First-principles data

[r²SCAN] aluminum orthotantalate in P1, No. 1, Cm ordering, 62% unlike pairs: energy relative to the Cmc21 order = -75.91 meV/atom